First-principles data

crystal & space group & case & method & remark & result \\
\hline
Sc3PdPt2Sn3 & P-62m & - & PBEsol & - & average DOS within approximately ±0.4 eV of the Fermi level 0.379 states/eV per atom \\
monoclinic FeCo$_{2}$NiB$_{4}$ & Pm, monoclinic & $\mathrm{Al_{B}}$ (site 3 of 4), 1 in 16 & AM05 & doubtful: it includes the strain energy of another functional's geometry & ΔE$_{sub}$ 2.4 eV \\